Computed values

When the (011) surface of Cs2Hg2I4Br2·H2O (Pc) is calculated with r2SCAN+rVV10 (remark: perhaps lowered by a distortion), the surface energy per unit area is 0.19 J m⁻².

When the (011) surface of titanium tantalum silicide TiTa3Si2 (F222) is calculated with DFT (r2SCAN), the surface energy per unit area is 2.54 J m⁻².

When a Ta3VAsP3(013) slab (Pmm2) is calculated with DFT-PBEsol, the surface energy per unit area is 2.44 J m⁻².

We ran DFT (r2SCAN) on the (011) surface of copper vanadium selenide (Cu3VSe4) (Pmn21) (remark: may be polar) and found that its surface energy per unit area is 0.35 J m⁻².

We ran r2SCAN+rVV10 on an ordered BaSrMg0.5Cd0.5MoO6(21-34) slab (R-3) and found that its surface energy per unit area is 1.29 J m⁻².

We ran r2SCAN+U+rVV10 on the (011) surface of CuReO4 (Cmcm) and found that its surface energy per unit area is 0.41 J m⁻².

We ran r2SCAN+rVV10 on the (02-21) surface of sulfur hexafluoride (SF6) (P-3m1) and found that its surface energy per unit area is 0.12 J m⁻².

When a Li2CdSiTe4(211) slab (I-4) is calculated with r2SCAN+rVV10, the surface energy per unit area is 0.46 J m⁻².

We ran r2SCAN+rVV10 on the (01-12) surface of mercury indium sulfide (HgIn2S4) (R3m) (remark: may be polar) and found that its surface energy per unit area is 0.47 J m⁻².

When the (311) surface of lutetium magnesium oxide Lu2MgO4 (Fd-3m) is calculated with DFT (r2SCAN), the surface energy per unit area is 1.40 J m⁻².

When the (001) surface of Li7Ag32AuF40 (P1) is calculated with DFT (r2SCAN) (remark: may be polar), the surface energy per unit area is 0.37 J m⁻².

When the (001) surface of cadmium indium bismuth oxide CdIn35Bi35O (Pm) is calculated with r2SCAN+rVV10, the surface energy per unit area is 0.30 J m⁻².

We ran DFT (r2SCAN) on the (102) surface of dibarium ferrite (Ba2Fe2O5) (P4/mmm) and found that its surface energy per unit area is 0.64 J m⁻².

When the (201) surface of Li-Sr-Cu compound LiSrCu (C2/m) is calculated with DFT (r2SCAN), the surface energy per unit area is 0.43 J m⁻².

When the (10-1) surface of TaReO6 (P21) is calculated with DFT (r2SCAN) (remark: perhaps lowered by a distortion), the surface energy per unit area is 0.71 J m⁻².

When the (210) surface of Ni-Ir compound NiIr (Pnma) is calculated with DFT (r2SCAN), the surface energy per unit area is 2.44 J m⁻².

When the (100) surface of silver palladium oxide AgPd7O12 (P2/m) is calculated with r2SCAN+U (remark: may be polar), the surface energy per unit area is 0.96 J m⁻².

We ran DFT (r2SCAN) on a delta′-dititanium nitride(100) slab (I41/amd) and found that its surface energy per unit area is 2.04 J m⁻².

When a Sr10As2S7(010) slab (P21/c) is calculated with DFT (r2SCAN) (remark: may be polar), the surface energy per unit area is 0.78 J m⁻².

We ran r2SCAN+D4 on a r-boron nitride(11-26) slab (R3m) and found that its surface energy per unit area is 3.25 J m⁻².

We ran DFT (r2SCAN) on a Ba17HgSb6(BO3)6(10-10) slab (P31m) and found that its surface energy per unit area is 0.72 J m⁻².

We ran DFT (r2SCAN) on a Hf3GeO8(110) slab (I-42m) and found that its surface energy per unit area is 1.65 J m⁻².

We ran r2SCAN+rVV10 on the (001) surface of Sr2SnSe4 (Ama2) and found that its surface energy per unit area is 0.51 J m⁻².

We ran r2SCAN+rVV10 on a BaAg2GeS4(211) slab (Ama2) and found that its surface energy per unit area is 0.59 J m⁻².